## ZrTi2Ni4P4 [Pm, monoclinic]
r2SCAN results
DOS(E_F): 0.21 per eV per atom